Task: estimate the r2SCAN+rVV10 result for a random alloy of Pb₀.₂₃₃Sc₀.₇₆₇S in Cm (remark: The cell didn't keep the structure that is given, since its atoms moved up to 2.8 Å from their sites, the atoms of one kind of site moved 0.88 Å together and it was strained by 17%, so its values are those of a distorted form).
Answer: average Pb–S bond length 3.82 Å and average Sc–S bond length 3.01 Å

Task: estimate the r²SCAN result for a random alloy of Lu₀.₅Bi₁.₅Sn₂O₇ in Fd-3m (remark: The cell didn't keep the structure that is given, since the atoms of one kind of site moved 0.31 Å together, so its values are those of a distorted form).
Answer: average Lu–O bond length 2.46 Å and average Bi–O bond length 2.58 Å

Task: estimate the r²SCAN result for a random alloy of Ag₃As₀.₅P₀.₅O₄ in P-43n (remark: The cell didn't keep the structure that is given, since the atoms of one kind of site moved 0.28 Å together, so its values are those of a distorted form).
Answer: average As–O bond length 1.70 Å and average P–O bond length 1.55 Å

Q: What does r²SCAN give for a random alloy of Mg₁.₇₆₂Ni₀.₂₃₈Si in Fm-3m (remark: The cell didn't keep the structure that is given, since its atoms moved up to 1.0 Å from their sites, so its values are those of a distorted form)?
A: The average Mg–Si bond length is 2.73 Å and the average Ni–Si bond length is 2.51 Å.

Q: What does r2SCAN+rVV10 give for a random alloy of Ge₀.₆₃₃Ru₀.₃₆₇Te in R3m (remark: The cell didn't keep the structure that is given, since its atoms moved up to 1.5 Å from their sites, so its values are those of a distorted form)?
A: The average Ge–Te bond length is 3.06 Å and the average Ru–Te bond length is 2.81 Å.

Q: What does r²SCAN give for a random alloy of Mg0.625Cu0.375O in Fm-3m (remark: The cell didn't keep the structure that is given, since it was strained by 5%, so its values are those of a distorted form)?
A: The average Mg–O bond length is 2.11 Å and the average Cu–O bond length is 2.14 Å.

Q: What does r2SCAN+rVV10 give for a random alloy of Bi₁.₉₃₃B₀.₀₆₇Te₃ in R-3m (remark: The cell didn't keep the structure that is given, since its atoms moved up to 1.2 Å from their sites, so its values are those of a distorted form)?
A: The average Bi–Te bond length is 3.16 Å and the average B–Te bond length is 3.18 Å.

Task: estimate the r²SCAN result for a random alloy of Pt₀.₇₅Sc₂.₂₅In in Pm-3m (remark: The cell didn't keep the structure that is given, since its atoms moved up to 2.8 Å from their sites and it was strained by 13%, so its values are those of a distorted form).
Answer: bond length ⟨Pt–Pt⟩ 4.15 Å, average Pt–Sc bond length 3.03 Å, average Pt–In bond length 3.59 Å, bond length ⟨Sc–Sc⟩ 3.54 Å and average Sc–In bond length 3.31 Å

Q: What does r2SCAN+rVV10 give for a random alloy of Pb₀.₂₃₃Sc₀.₇₆₇Se in Imm2 (remark: The cell didn't keep the structure that is given, since its atoms moved up to 3.8 Å from their sites and it was strained by 18%, so its values are those of a distorted form)?
A: The average Pb–Se bond length is 4.76 Å and the average Sc–Se bond length is 4.23 Å.